{"compound": "CH2NH2* → CH2* + NH2* on Ru(0001)", "method": "rev-vdW-DF2", "remark": "this method missed its lab check", "intrinsic activation energy of the surface step, from the adsorbed reactant [eV]": 1.14}
{"compound": "MoO2Cl2(a) → MoO2Cl(a) + Cl(a) on the Mo(321) surface with a preadsorbed hydrogen density of 10.8 atoms/nm²", "system": "lateral cell area: 1.11 nm²", "method": "r²SCAN+rVV10//rev-vdW-DF2", "remark": "the same calculation in rev-vdW-DF2 missed its lab check on clean surfaces' barriers; a pose with a barely broken bond is lower; an adsorbed state may be short-lived; it may split as it lands; the layer rearranges into a higher form than its reference, and a lower one may exist; the top lies below the separated reactants or products", "intrinsic activation energy of the surface step, from the adsorbed reactant [eV]": -0.07}